{"compound": "a-GaZnO (Ga:Zn = 5:1)", "system": "O atom (bonded to 3 Ga at 1.84 to 1.97 Å), defect-free, quenched sample 7", "method": "r2SCAN", "remark": "such values missed their lab check; a learned potential made the glass", "quadrupole coupling C_Q of ¹⁷O [MHz]": 5.97, "field-gradient asymmetry η": 0.05}
{"compound": "reaction 2 [AlH(CH3)2]2(g) + 1/3 [CuI]3(g) → CuAl(s) + 2 Al(CH3)3(g) + Al(CH3)2I(g) + 2 H2(g)", "method": "rev-vdW-DF2", "remark": "this method missed its lab check, putting depositions too far uphill", "electronic reaction energy [eV]": -0.12, "reaction free energy with each gas at 1 bar (200 °C) [eV]": -2.03, "reaction free energy with each gas at 1 bar (300 °C) [eV]": -2.40, "reaction free energy with each gas at 1 bar (400 °C) [eV]": -2.76}
{"compound": "bare GaAs(001)-c(4×4)α", "system": "reaction H2S(g) → SH* + H* (dissociative adsorption; SH goes to the Ga atom and H to the As atom) at the two atoms of one dimer (bare Ga and bare As), the dimer is the middle one of its block, 1.28 nm² cell", "method": "transition-state theory on r²SCAN+rVV10", "remark": "this method missed its lab check on barriers", "log10 of the rate of crossing the barrier in s⁻¹ (from the gas at 1 Torr, per free site, 400 °C)": 1.7, "log10 of the rate of crossing the barrier in s⁻¹ (from the gas at 1 Torr, per free site, 550 °C)": 1.9, "log10 of the rate of crossing the barrier in s⁻¹ (from the gas at 1 Torr, per free site, 700 °C)": 2.0, "log10 of the rate constant of crossing the barrier in s⁻¹ (from the adsorbed state, 400 °C)": 7.2, "log10 of the rate constant of crossing the barrier in s⁻¹ (from the adsorbed state, 550 °C)": 8.1, "log10 of the rate constant of crossing the barrier in s⁻¹ (from the adsorbed state, 700 °C)": 8.7}
{"compound": "amorphous In-Ga-Zn oxide (In:Ga:Zn = 4:2:3)", "system": "O atom (neighbours Zn at 1.90 Å (which has 4 O), Zn at 1.95 Å (4 O), In at 2.00 Å (4 O); 2.76 Å from the defect) at an O vacancy holding one H (charge 0; as H on metal; the missing O was bonded to 3 In; nearest metals In at 2.0 Å, In at 2.0 Å, In at 2.3 Å, Zn at 2.8 Å and Zn at 3.0 Å)", "method": "r2SCAN", "remark": "not checked against measurements; a learned potential made the glass; it may ionize in a larger cell; this form is never the stable one in HSE06", "isotropic ¹⁷O hyperfine coupling [MHz]": -28.3, "principal ¹⁷O hyperfine value (smallest in size) [MHz]": -14.6, "principal ¹⁷O hyperfine value (middle in size) [MHz]": -15.2, "principal ¹⁷O hyperfine value (largest in size) [MHz]": -55.2}
{"compound": "antipolar orthorhombic (Pbca) Hf0.5Zr0.5O2 with La on 12.5% of the cation sites and compensating vacancies on 3.12% of the O sites", "system": "clamped to the polar phase's (001) plane at +2% biaxial strain, in its own lowest orientation, one quasi-random Hf14Zr14La4O62 cell", "method": "r²SCAN+rVV10", "remark": "not checked against measurements; the polar phase is strongly distorted", "energy relative to the polar Pca21 film [meV per formula unit]": -11.6}
{"compound": "cubic Si", "space_group": "Fd-3m", "system": "interstitial Na at the 30° Shockley partial, Burgers vector 1/6⟨112⟩, line along ⟨110⟩, glide plane (111), core structure: glide set, with its core atoms paired along the line, one defect per 15.4 Å of line", "method": "r2SCAN", "distance from Na to its nearest atom (in the bulk, charge +1) [Å]": 2.51, "Löwdin charge of Na (in the bulk, charge +1) [e]": 0.76}
{"compound": "amorphous mixed oxide of indium, gallium and zinc in the atomic proportions 1:1:2", "system": "Ga atom (bonded to 4 O; 3.98 Å from the defect) at an O vacancy holding one H (charge +1; as H on metal; the missing O was bonded to 1 In and 2 Zn; nearest metals Zn at 1.9 Å, Zn at 1.9 Å, In at 2.8 Å, Ga at 3.2 Å and Ga at 3.4 Å)", "method": "LAK on r²SCAN geometries", "remark": "such values missed their lab check; a learned potential made the glass", "quadrupole coupling C_Q of ⁷¹Ga [MHz]": 11.9}
{"compound": "reaction Hf(MeCp)(CH3)* → Hf(CH3)* + (MeCp)* on Si-terminated HfSi(210) (axes b < c < a)", "method": "RPBE//rev-vdW-DF2", "remark": "this method puts whole depositions too far uphill", "reaction energy (each species adsorbed separately) [eV]": 1.61}
{"compound": "amorphous In2O3 (a-In2O3)", "system": "O atom (bonded to 4 In; 3.87 Å from the defect) at interstitial H (charge +1; as a hydroxyl; nearest metals In at 2.4 Å, In at 2.7 Å, In at 2.7 Å, In at 2.8 Å and In at 2.8 Å)", "method": "r2SCAN", "remark": "such values missed their lab check; a learned potential made the glass", "quadrupole coupling C_Q of ¹⁷O [MHz]": 3.26, "field-gradient asymmetry η": 0.19}
{"compound": "tetragonal MgZnSe2", "space_group": "P-4m2", "system": "interstitial As, an ordered alloy", "method": "r²SCAN+rVV10", "remark": "the spin is unsure; a lower state may be missing; the guest may have taken a host atom's site", "unpaired electrons (charge +3)": 0.0, "unpaired electrons (charge +2)": 1, "local moment on the As atom (charge +2, in its PAW sphere) [μB]": 0.35}
{"compound": "Si(CH3)3–OH + H3O⁺(aq) (Si–O acid hydrolysis, low-k OSG cluster model)", "system": "3 further explicit waters, etchant at 1 mol/L, direct path with no adduct", "method": "ωB97M-V/C-PCM//B3LYP-D4", "remark": "this method missed its lab check; probably too high, as the hydronium must stay beside the bond", "Gibbs energy of the reactant complex relative to the separated reactants (25 °C) [kJ/mol]": 30.9, "Gibbs energy of the transition state relative to the separated reactants (Si-O forms and Si-O breaks, 25 °C) [kJ/mol]": 68.6}
{"compound": "BCl3 on H-terminated Ge(111), all top-layer Ge dangling bonds capped by H", "system": "coverage 0.80 per nm², intact", "method": "r²SCAN+rVV10", "deformation energy of the surface [eV]": 0.00, "deformation energy of the adsorbate [eV]": 0.00, "interaction energy of the deformed adsorbate and surface [eV]": -0.25, "nonlocal dispersion term of the adsorption energy [eV]": -0.20, "zero-point energy change on adsorption [eV]": 0.01, "highest harmonic wavenumber of the adsorbate [cm-1]": 946}
{"compound": "Ti2N", "space_group": "P42/mnm", "system": "Hf migration by the vacancy mechanism, on Ti's site, paired with a vacancy of Ti, rich limits set by the pure elements or spontaneous vacancies, ignoring other compounds", "method": "PBEsol on r²SCAN geometries", "remark": "the same calculation in r2SCAN missed its lab check; diffusion in real samples may be far faster", "activation energy of diffusion with equilibrium vacancies (Ti-rich) [eV]": 6.33, "activation energy of diffusion with equilibrium vacancies (N-rich) [eV]": 4.12}
{"compound": "unpassivated β-Ga2O3 (010) surface", "system": "etch step *OH + *OH → *O + H2O(g) (H2O forming from OH and a neighbouring OH; once the site has reacted with 2 HF), 1.37 nm² cell", "method": "r²SCAN+rVV10", "remark": "the initial surface may have a lower form; the surface is metastable, as it has a lower form", "zero-point correction to the reaction energy (to the separated products) [eV]": -0.11}
{"compound": "decomposition of adsorbed Mo(NH)I to adsorbed MoI and NH over the Mo/N-terminated (001) surface of β-Mo2N", "method": "r²SCAN+rVV10//rev-vdW-DF2", "remark": "the same calculation in rev-vdW-DF2 missed its lab check; the program warned about an electronic state; a lower path, on which other bonds change too, may exist", "activation barrier from the adsorbed reactant [eV]": 1.31}
{"compound": "Rh(110)/P21/c-HfO2(001)/Rh(110) heterostructure in short circuit", "system": "8 cation planes thick, clamped to the polar phase's lattice, twofold axis a along the polar phase's long axis, fcc Rh strained to fit the film, abrupt single-domain model", "method": "RPBE on r²SCAN+rVV10 geometries", "remark": "the same calculation in HSE06 missed its lab check", "electron barrier (mean of both interfaces) [eV]": 1.58, "hole barrier (mean of both interfaces) [eV]": 2.65}
{"compound": "3C-SiC", "space_group": "F-43m", "system": "Ga on C's site, charge +1, 2 unpaired electrons, no free-carrier scattering, 1e20 defects/cm³", "method": "PBEsol (partly with r²SCAN force constants) + T-matrix and Boltzmann transport", "remark": "the same calculation in r2SCAN missed its lab check on dopants that give free carriers; the defect's scattering is probably a little low; leaves out scattering by the defect's spin or reorientation; may not be converged in the phonon mesh; rough, as its electronic state depends on the k-points; sensitive to a small gap between the defect's levels", "lattice thermal conductivity at 300 K (free paths limited by boundaries to 20 nm) [W/(m K)]": 25.6, "lattice thermal conductivity at 300 K (free paths limited by boundaries to 100 nm) [W/(m K)]": 48.8, "lattice thermal conductivity at 300 K (free paths limited by boundaries to 1000 nm) [W/(m K)]": 72.9}
{"compound": "α-AlF3(01-12) plus one AlF3 unit", "system": "added Al atom (originally bonded to 5 F) carrying 1 OiPr (the surface has 1 F fewer), 1.92 nm² cell", "method": "r²SCAN+rVV10", "Bader charge of the Al atom [e]": 2.63, "total Bader charge of the ligands [e]": -0.81, "outward displacement of the Al atom [Å]": -0.01, "length of the Al atom's shortest bond to the surface [Å]": 1.85, "number of the Al atom's remaining bonds to the surface": 3}
{"compound": "β-Si3N4", "space_group": "P63/m", "system": "C-Al pair (C_Si–Al_Si), net spin 1 μB at charge 0 and 0 μB at charge -1, in a metastable form at charge 0", "method": "HSE06", "mass-weighted displacement ΔQ between the charge states (0/-1) [amu^½ Å]": 1.12, "largest displacement of an atom between the charge states (0/-1) [Å]": 0.11}
{"compound": "HfZrO4", "space_group": "Pc", "system": "Ta-Si pair (Ta_Hf–Si_Hf), polar orthorhombic phase, Hf and Zr in alternate (001) planes, charge -1, atom: Si with 3 O at 1.73 to 1.79 Å, part of the defect", "method": "r²SCAN ΔSCF", "remark": "such values missed their lab check; the frozen core may make Si's shifts 10 to 20% too large", "core-level Si 2p binding-energy shift (relative to Si on Hf's site at charge 0) [eV]": -2.89, "initial-state part of the Si 2p shift (relative to Si on Hf's site at charge 0) [eV]": -2.06, "final-state (screening) part of the Si 2p shift (relative to Si on Hf's site at charge 0) [eV]": -0.83}
{"compound": "amorphous InGaZnO4 (cooled at 270 K/ps)", "system": "O atom (bonded to 1 In and 3 Zn; 2.69 Å from the defect) at an O vacancy with one H 2.3 Å away (charge -1; as H on metal; the missing O was bonded to 2 In and 2 Zn; the metals nearest to the vacant site are Zn at 1.6 Å, In at 1.8 Å, Zn at 1.9 Å, In at 2.3 Å and Ga at 3.4 Å)", "method": "r2SCAN", "remark": "not checked against measurements; a learned potential made the glass; it may ionize in a larger cell; metals trap two of the electrons, and in HSE06 such forms are almost never as stable as charge +1; without the cell's charged background, about 0.2 eV higher per unit of positive charge; with the core hole its sign may differ", "initial-state O 1s binding-energy shift (relative to its element's mean in the defect-free film) [eV]": -0.12, "initial-state O 1s binding-energy shift (relative to the same atom without the defect) [eV]": -0.25}
{"compound": "the reaction CH2OH* → CH2* + OH* on Al/Ru-terminated RuAl(110)", "method": "r²SCAN+rVV10//rev-vdW-DF2", "remark": "the same calculation in rev-vdW-DF2 missed its lab check; the slab's lower magnetic state isn't used", "activation barrier from the adsorbed reactant [eV]": 0.18}
{"compound": "amorphous In-Ga-Zn oxide (In:Ga:Zn = 1:4:1)", "system": "O atom (of a hydroxyl; neighbours Ga at 1.97 Å (which has 4 O), Ga at 1.97 Å (5 O); H at 0.983 Å; 0.98 Å from the defect) at interstitial H (charge +1; as a hydroxyl; nearest metals Ga at 2.4 Å, Ga at 2.4 Å, Ga at 2.7 Å, In at 3.1 Å and Ga at 3.1 Å)", "method": "r²SCAN with a full core hole", "remark": "such values missed their lab check; a learned potential made the glass", "shift of the onset of the O K-edge absorption (relative to the same atom without the defect) [eV]": 1.96, "shift of the centroid of the O K-edge absorption (relative to the same atom without the defect) [eV]": 0.94}
{"compound": "non-crystalline GeSe2", "system": "one Ne atom, at one cell's lowest site, centred 3.33 Å from the nearest atom of the undisturbed glass, closest contact Ne to Se 3.34 Å", "method": "rev-vdW-DF2 on r²SCAN+rVV10 geometries", "remark": "not checked against measurements; a learned potential made the glass", "solution energy (from the free gas, negative if bound) [eV]": -0.07}